Simulation summary

Formula & Space group & System & Theory & Remark & Result \\
\hline
monoclinic Sr$_{3}$GeSi$_{2}$O$_{9}$ & No. 15 & - & r2SCAN+rVV10 & - & average volume per atom 15.1 Å3/atom \\
monoclinic Ag$_{15}$Pt$_{2}$Ir$_{15}$S$_{32}$ (silver platinum iridium sulfide) & No. 10 & - & DFT-r2SCAN & - & computed band-gap energy (incl. SOC) 0.47 eV \\
orthorhombic Al$_{3}$AsP$_{2}$(310) surface & No. 36 & - & r2SCAN+rVV10 & - & surface energy σ 0.98 J m⁻² \\
Tl2Si4O9 & P63/m & - & r2SCAN+rVV10 & - & theoretical density 5.97 g/cm³; signed distance to the hull of all other phases (positive above) 18 meV atom⁻¹; cohesive energy per atom 5.91 eV/atom \\
orthorhombic Ni$_{3}$In$_{2}$Si$_{3}$O$_{12}$ & No. 62 & - & DFT-HSE06 & - & computed E$_{g}$^dir 4.60 eV \\
tetragonal Sr$_{2}$TaO$_{4}$ (strontium tantalum oxide) & No. 139 & neutral oxygen vacancy & DFT-r2SCAN & - & net moment change per monovacancy (ΔM$_{vac}$) 1.61 μB \\
ScVRu2 & P4/mmm & (221) surface & DFT-r2SCAN & - & surface energy σ 2.40 J m⁻² \\
MgCoN & P42/mmc & - & DFT-r2SCAN & - & formation enthalpy -0.33 eV/atom \\
SnIrTe & P21/c & - & r2SCAN+rVV10 & - & average volume per atom 22.5 Å3/atom \\
monoclinic Eu$_{3}$Zn$_{2}$Sb$_{4}$ (europium zinc antimonide) & No. 12 & - & r2SCAN+rVV10 & - & theoretical density 7.18 g/cm³; signed distance to the hull of all other phases (positive above) -9 meV atom⁻¹; cohesive energy per atom 3.30 eV/atom; N(E$_{F}$) 0.37 per eV per atom \\
orthorhombic Ba$_{2}$Sc$_{2}$O$_{5}$ (barium scandium oxide) & No. 65 & - & DFT-r2SCAN & - & net spin moment 0.00 μ_B/atom \\
hexagonal HoScB$_{4}$ (holmium scandium boride) & No. 191 & (11-23) face & DFT-r2SCAN & - & surface energy σ 2.41 J m⁻² \\
tetragonal Hf$_{4}$ZrC$_{4}$ (hafnium zirconium carbide) & No. 87 & - & DFT-r2SCAN & - & theoretical density 11.21 g/cm³; signed distance to the hull of all other phases (positive above) 28 meV atom⁻¹; cohesive energy per atom 7.83 eV/atom; N(E$_{F}$) 0.21 per eV per atom \\
Sr2RuMoO8 & I-4 & - & DFT-r2SCAN & - & average volume per atom 14.6 Å3/atom \\
orthorhombic Gd-Ni-Al compound GdNi$_{4}$Al & No. 65 & - & DFT-r2SCAN & - & theoretical density 8.31 g/cm³; signed distance to the hull of all other phases (positive above) -25 meV atom⁻¹; cohesive energy per atom 4.84 eV/atom; N(E$_{F}$) 0.44 per eV per atom \\
cubic LiCu$_{3}$N (lithium copper nitride) & No. 221 & - & DFT-r2SCAN & - & average volume per atom 11.5 Å3/atom \\
cubic MgTe (magnesium telluride) & No. 216 & - & G0W0 from r2SCAN (with r2SCAN's spin-orbit coupling added) & - & computed lowest direct G₀W₀ quasiparticle gap including SOC 3.86 eV; computed difference between the direct and fundamental band gaps (G0W0+SOC) 0.00 eV \\
BiOSe & I4/mmm & neutral Se vacancy & DFT-r2SCAN & - & net moment change per monovacancy (ΔM$_{vac}$) 0.00 μB \\
monoclinic MgUHf$_{22}$O$_{24}$N$_{16}$ & No. 6 & gap: own, wavelength: 589, thickness: 500 & DFT-r2SCAN & - & computed optical absorption edge minus bandgap 0.44 eV; computed Kane energy E$_{P}$ of the lowest direct interband transition 0.00 eV; index of refraction at 589 nm 2.28; Δn(589 nm) 0.188 \\
cubic HfZr$_{3}$N$_{4}$ (hafnium zirconium nitride) & No. 221 & - & DFT-PBEsol & - & bulk modulus B 274 GPa \\
monoclinic CaAg$_{2}$O$_{4}$ (calcium silver oxide) & No. 15 & - & DFT-r2SCAN & - & shear modulus of elasticity 27 GPa; elastic modulus (E) 72 GPa \\
Sr6In2NF & I4/mmm & (101) surface & DFT-r2SCAN & - & surface energy σ 0.58 J m⁻² \\
blossite (Cu$_{2}$V$_{2}$O$_{7}$) & - & - & DFT-r2SCAN & - & shear modulus of elasticity 30 GPa; elastic modulus (E) 81 GPa \\
trigonal HgZn$_{3}$Si$_{21}$P$_{3}$ & No. 162 & - & r2SCAN+rVV10, for its lowest face & - & surface formation energy per unit area 0.22 J m⁻² \\
triclinic Bi$_{12}$IrTa$_{2}$ReO$_{28}$(001) surface & No. 1 & - & DFT-r2SCAN & may be polar & surface energy σ 0.62 J m⁻² \\
orthorhombic Pd$_{6}$Ge$_{2}$Bi & No. 62 & - & r2SCAN+rVV10 & - & formation enthalpy -0.40 eV/atom \\
Sc2Ge3Br12 & P-31m & Ga on Ge's site & derived from HSE06, and from the study of a defect (r2SCAN+rVV10, against HSE06's band edges) & - & distance from the dopant's acceptor transition level to the nearer of the VBM and CBM 1.48 eV \\
hexagonal RbZnSb (rubidium zinc antimonide) & No. 194 & - & r2SCAN+rVV10 & - & average volume per atom 32.9 Å3/atom \\
BaCu2Te2 & Pnma & - & r2SCAN+rVV10 & - & formation enthalpy -0.86 eV/atom \\
triclinic LiSr$_{4}$Pt$_{6}$AlF$_{36}$ & No. 1 & - & DFT-r2SCAN & - & theoretical density 5.23 g/cm³; signed distance to the hull of all other phases (positive above) 36 meV atom⁻¹; cohesive energy per atom 4.11 eV/atom \\
PtTl2 & I4/mcm & (310) surface & r2SCAN+rVV10 & - & surface energy σ 0.71 J m⁻² \\
rhombohedral AlO(OH) & No. 160 & - & DFT-HSE06 & - & computed E$_{g}$^dir 8.05 eV \\